Calculated properties

Ga2SiS (110) (space group #122), d_slab = 5.9 Å by DFT (PBEsol) → valence band maximum below the vacuum level 5.02 eV
BiSrLi (100) (space group #62), d_slab = 8.1 Å by HSEsol (remark: doubtful: it includes the strain energy of another functional's geometry) → γ_surf 0.79 J/m2
Ga2InPSb2 (010) (space group #8), d_slab = 4.2 Å by DFT (PBEsol) → valence band maximum below the vacuum level 4.99 eV
ZnO by TASK → 589 nm reflectivity 10.87 %, refractive index at 589 nm 1.984, k at 589 nm 0.011, refractive index at 193 nm 1.871, k at 193 nm 0.284 [expt.: refractive index 2.008 (298 K)]
φ-In2Ag, Ru_{In} center, with 25% ruthenium by WC → D(E) averaged from about 0.4 eV below to about 0.4 eV above E_F 0.556 states/eV per atom
Au2Ag7 (space group #12) by hybrid DFT (HSE06) → formation energy -0.03 eV/atom
BiIn2Pd8 (space group #65), Zn_{In} center, substituted fraction x = 1/6 by DFT (r2SCAN) → substitution energy E_sub 0.77 eV
La3ZnIn2 (space group P4/mmm) by HSE03+SOC → D(E) averaged from about 0.2 eV below to about 0.2 eV above E_F 0.659 states/eV per atom
Zr3Si5C8 (space group #156), Ge_{C} center (site 5 of 8), substituted fraction x = 1/24 by r²SCAN+D3(BJ) → calculated maximum gap around the Fermi energy 0.787 eV, calculated ε(lowest unoccupied) − ε(highest occupied) 0.787 eV
ThHfCa2Br12 (space group #25) by DFT-LDA → harmonic average of the effective mass of holes over crystal directions 0.944 mₑ
BiYO2Se (space group #63) by r²SCAN+rVV10 → formation energy -2.27 eV/atom
Cd2ZnMgO4 (space group #47) by MS-B86bl (remark: doubtful: so small a gap may close between the k-points) → calculated E_gap 0.08 eV
AlPtHf (space group #189) by rMGGAC (remark: doubtful: the cells may differ in a second way, such as a distortion that only some of them made, so their differences needn't come from the stated change) → 589 nm reflectivity 53.99 %, refractive index at 589 nm 4.381, k at 589 nm 3.022, refractive index at 193 nm 1.717, k at 193 nm 2.015
InCa3N3 (space group #176), V_{In} (q = 0) center, 28-atom supercell, referenced to the pure elements by DFT (PBEsol) → defect formation enthalpy ΔH_f 3.60 eV
RhInO3 perovskite (001), d_slab = 5.3 Å by DFT (PBEsol) → γ_surf 1.54 J/m2
Ga4ZnMn5 (110) (space group #123), d_slab = 7.6 Å by hybrid DFT (HSE06) → total magnetic moment per atom 2.00 μ_B/atom
In2Te5 (space group #12), nanosheet, 4L by HISS → calculated E_gap 1.47 eV
VSe2H, neutral V vacancy in a sheet, 48-atom cell by DFT-LDA (remark: doubtful) → net spin magnetic moment per cell 0.004 μB, largest single-site spin moment (m_max) 0.001 μB
TiW7 (space group P-4m2), Hf substituting for W (site 2 of 3), 1 in 28 by r²SCAN+SOC → D(E) averaged from about 0.4 eV below to about 0.4 eV above E_F 0.643 states/eV per atom
M-YTaO4 (space group C2/c), Te substituting for Ta, 1 in 4 by MS2 (remark: doubtful: it includes the strain energy of another functional's geometry) → substitution energy E_sub 7.25 eV
Al4CuPt (100) (space group #12), d_slab = 20.2 Å by r²SCAN+D3(BJ)-ATM → work function 4.23 eV
ZnRh5W4 (101) (space group #123), d_slab = 10.9 Å by DFT (r2SCAN) → mean distance to the closest neighbouring atom 2.621 Å, film thickness (nucleus to nucleus) 10.28 Å, shortest interatomic distance d_min 2.536 Å
Y4SeS2 (11-20) (space group #166), d_slab = 5.8 Å by DFT (r2SCAN) → D(E) averaged from about 0.2 eV below to about 0.2 eV above E_F 0.790 states/eV per atom
CoYSi (100) (space group #129), d_slab = 7.8 Å by DFT-LDA → work function 3.64 eV